trigonal Hf2 La1 N3 (P-3m1) by r²SCAN → daylight transmittance of a 10 nm film 72 %, width of the energy range where the principal components of Re ε differ in sign 0.00 eV, ⟨ε2^inter⟩ (800–2500 nm) 32
orthorhombic Ga2 Ge2 Sr3 (Immm) by r²SCAN → daylight transmittance of a 10 nm film 28 %, width of the energy range where the principal components of Re ε differ in sign 0.51 eV, ⟨ε2^inter⟩ (800–2500 nm) 8.1
hexagonal Ca1 Hf2 N3 (P6_3/mmc) by r²SCAN → daylight transmittance of a 10 nm film 78 %, width of the energy range where the principal components of Re ε differ in sign 0.14 eV, ⟨ε2^inter⟩ (800–2500 nm) 11
Fr2K(CO3)2 (C2/m) by r²SCAN → daylight transmittance of a 10 nm film 98 %, width of the energy range where the principal components of Re ε differ in sign 0.00 eV, ⟨ε2^inter⟩ (800–2500 nm) 0.49